Simulation summary

* In5GaAl4Sb10 [Pm]: DFT-PBEsol mixing enthalpy with respect to Cm Ga₃Al₂Sb₅ and Cm In₃Al₂Sb₅ 2.273 meV/atom